{"formula": "rhombohedral intermetallic Co2Cu3Al2", "sg": "R3m", "case": "(11-20) face, 5.2 Å thick film", "xc": "GGA-PBEsol", "magnetic moment per atom [μ_B/atom]": 0.4}
{"formula": "Pd2Au3In", "sg": "Fddd", "xc": "r²SCAN", "formation energy per atom [eV per atom]": -0.3}
{"formula": "monoclinic intermetallic Co3Ni7", "sg": "C2/m", "case": "neutral missing Co atom (v_{Co}) (next to 12 Ni), nickel-rich, 30 atoms/cell", "xc": "r²SCAN", "defect formation energy [eV]": 1.4}
{"formula": "Ti2CSi", "sg": "P63/mmc", "case": "Ga substituting for Si, 12.5% Ga", "xc": "r²SCAN", "mean density of states in a window of roughly ±0.4 eV centred on EF [states/eV per atom]": 0.361}